First-principles data

cubic ordered Nb3Al0.5Ga0.5 (Pm-3, cubic) | optB86b-vdW (remark: doubtful: it includes the strain energy of another functional's geometry) | formation energy per atom: -0.19 eV atom⁻¹
orthorhombic ordered Mg0.25Cd0.75Se0.75Te0.25 (Amm2, orthorhombic) | DFT (PBEsol) | formation energy per atom: -0.66 eV atom⁻¹
tetragonal ordered TiNi2In0.5Ga0.5 (P4/mmm, tetragonal) | DFT-LDA | formation energy per atom: -0.32 eV atom⁻¹
NaCl-type HgS | DFT-LDA | formation energy per atom: -0.15 eV atom⁻¹; vs expt.: HgS (α (cinnabar), P3121): formation enthalpy = -58.2 kJ/mol (298 K)
monoclinic HfZrTiWS8 (P2/m, monoclinic) | r2SCAN+rVV10 | formation energy per atom: -1.44 eV atom⁻¹
trigonal Hf3Ta2Se9Te (P3m1, trigonal) | hybrid DFT (HSE06) (remark: doubtful: it includes the strain energy of another functional's geometry) | formation energy per atom: -1.20 eV atom⁻¹
tetragonal PtCuO4 (I4_1md, tetragonal) | rev-vdW-DF2 (remark: doubtful: it includes the strain energy of another functional's geometry) | formation energy per atom: -0.54 eV atom⁻¹
tetragonal Fe6NiGe (P4/mmm, tetragonal) | DFT (PBEsol) | formation energy per atom: -0.04 eV atom⁻¹